HSE06 predicts that rhombohedral B6BaNi12 (space group #166) (geometry optimized at the r²SCAN level) has a v_F (Fermi-surface average) of 3.79 ×10⁵ m/s.
r2SCAN + spin-orbit coupling predicts that tetragonal TeZr3 (space group #82) (geometry optimized at the r²SCAN level) has a v_F (Fermi-surface average) of 1.73 ×10⁵ m/s.
PBEsol predicts that orthorhombic PtSiZr (space group #62) (r2SCAN-optimized geometry with lattice parameters b < a < c) has a v_F (Fermi-surface average) of 3.14 ×10⁵ m/s.
r2SCAN + spin-orbit coupling gives trigonal Li7Pb2 (space group #164) (geometry optimized at the r²SCAN level) a v_F (Fermi-surface average) of 6.18 ×10⁵ m/s.
PBEsol predicts that NiTe (space group R-3m) (r2SCAN structure) (remark: without dispersion, so weakly bound layers or chains may lie too far apart) has a v_F (Fermi-surface average) of 5.14 ×10⁵ m/s.
r2SCAN + spin-orbit coupling gives orthorhombic RuSiTi (space group #62) (r2SCAN-optimized geometry with lattice parameters b < a < c) a v_F (Fermi-surface average) of 2.30 ×10⁵ m/s.
LAK gives orthorhombic GePt (r2SCAN-optimized geometry with lattice parameters b < a < c) a v_F (Fermi-surface average) of 8.02 ×10⁵ m/s.
r²SCAN predicts that hexagonal STi (space group #187) (geometry optimized at the r²SCAN level) has a v_F (Fermi-surface average) of 3.04 ×10⁵ m/s.
PBEsol gives parkerite-type Bi2Ni3Se2 (r2SCAN-relaxed structure, c < b < a) a v_F (Fermi-surface average) of 5.48 ×10⁵ m/s.
r2SCAN + spin-orbit coupling predicts that orthorhombic In2LaPd (space group #63) (crystal structure from r2SCAN, cell edges a, c, b in order of increasing length) has a v_F (Fermi-surface average) of 3.79 ×10⁵ m/s.
LAK gives rhombohedral Na5Sn2 (space group #166) (geometry optimized at the r²SCAN level) a v_F (Fermi-surface average) of 6.25 ×10⁵ m/s.
r2SCAN + spin-orbit coupling gives Pd5HgSe (space group P4/mmm) (r2SCAN structure) a v_F (Fermi-surface average) of 4.63 ×10⁵ m/s.
HSE06 predicts that body-centered cubic Mg (geometry optimized at the r²SCAN level) (remark: the lattice has imaginary phonons at 295 K in one or more functionals) has a v_F (Fermi-surface average) of 13.9 ×10⁵ m/s.
r²SCAN gives tetragonal B2Hf3Ir5 (space group #127) (geometry optimized at the r²SCAN level) a v_F (Fermi-surface average) of 7.93 ×10⁵ m/s.
r²SCAN gives ZrSb (space group P213) (r2SCAN structure) a v_F (Fermi-surface average) of 5.64 ×10⁵ m/s.
HSE06 gives tetragonal AgPPd5 (space group #123) (geometry optimized at the r²SCAN level) a v_F (Fermi-surface average) of 7.95 ×10⁵ m/s.
PBEsol predicts that orthorhombic NaTl (space group #63) (r2SCAN-relaxed structure, c < b < a) has a v_F (Fermi-surface average) of 8.03 ×10⁵ m/s.
PBEsol predicts that cubic H2Lu (geometry optimized at the r²SCAN level) has a v_F (Fermi-surface average) of 7.34 ×10⁵ m/s.
r2SCAN + spin-orbit coupling predicts that CaIr3Si7 (space group R-3c) (r2SCAN structure) has a v_F (Fermi-surface average) of 3.75 ×10⁵ m/s.
PBEsol predicts that Ni3Sn-type AlLa3 (space group #194) (geometry optimized at the r²SCAN level) has a v_F (Fermi-surface average) of 3.49 ×10⁵ m/s.
r²SCAN predicts that orthorhombic GeRuTi (space group #46) (structure optimized with r2SCAN, axes chosen so that b > a > c) has a v_F (Fermi-surface average) of 2.54 ×10⁵ m/s.
r2SCAN + spin-orbit coupling predicts that tetragonal SiTa2 (space group #140) (geometry optimized at the r²SCAN level) has a v_F (Fermi-surface average) of 4.20 ×10⁵ m/s.
PBEsol predicts that monoclinic Ba3Li4Sn8 (space group #12) (r2SCAN-relaxed structure, b < c < a) has a v_F (Fermi-surface average) of 4.65 ×10⁵ m/s.
LAK gives Li13Sn5 (space group P-3m1) (r2SCAN structure) a v_F (Fermi-surface average) of 8.48 ×10⁵ m/s.